{"compound": "Rh(111) slab, initially bare, with O surface coverage of 24.1 atoms per square nanometre", "system": "reaction H2O(g) → O(surface) + H2(g), surface area of 0.75 nm² per cell", "method": "RPBE//r²SCAN+rVV10", "remark": "r2SCAN+rVV10 missed its lab check; a rebuilt layer, which a real surface needn't reach; r2SCAN+rVV10's magnetism here may be an artefact", "mean reaction energy (from zero up to this coverage) [eV]": 1.56}
{"compound": "initially bare Si(100), with buckled dimers (p(2×2)), after adsorbing 10.2 N per nm²", "system": "reaction N(g) → N(surface), 1.18 nm² cell", "method": "r²SCAN+rVV10", "remark": "this method missed its lab check on metals; a rebuilt layer, which a real surface needn't reach", "mean reaction energy (from zero up to this coverage) [eV]": -6.36}
{"compound": "initially unpassivated 4H-SiC(11-20) with 29.8 nm⁻² adsorbed O", "system": "reaction H2O(g) → O(surface) + H2(g), surface area of 1.07 nm² per cell", "method": "RPBE//r²SCAN+rVV10", "remark": "r2SCAN+rVV10 missed its lab check on metals; a rebuilt layer, which a real surface needn't reach", "mean reaction energy (from zero up to this coverage) [eV]": -0.69}
{"compound": "GaN (10-10) slab with every top Ga bonded to one NH2 and every top N to one H, plus 2.0 adsorbed HCl per nm²", "system": "reaction HCl(g) → HCl(surface, split or whole), surface area of 0.99 nm² per cell", "method": "HSE06//r²SCAN+rVV10", "remark": "not checked against measurements", "mean reaction energy (from zero up to this coverage) [eV]": -1.48, "mean reaction energy (from 1.0 per nm² up to this coverage) [eV]": -1.60}
{"compound": "SrO-terminated (001) face of tetragonal SrTiO3, bare to begin with, after each of 5.0 O per nm² is replaced by 2 Br", "system": "reaction O(surface) + 2 HBr(g) → 2 Br(surface) + H2O(g), surface area of 1.21 nm² per cell", "method": "RPBE//r²SCAN+rVV10", "remark": "not checked against measurements; a rebuilt layer, which a real surface needn't reach", "mean reaction energy (from zero up to this coverage) [eV]": -2.10, "mean reaction energy (from 2.5 per nm² up to this coverage) [eV]": -1.33}
{"compound": "Ge(110), with one H on each top Ge atom, after adsorbing 8.8 H per nm²", "system": "reaction H(g) → H(surface), 1.36 nm² cell", "method": "RPBE//r²SCAN+rVV10", "remark": "r2SCAN+rVV10 missed its lab check on metals; a rebuilt layer, which a real surface needn't reach", "mean reaction energy (from zero up to this coverage) [eV]": -2.04}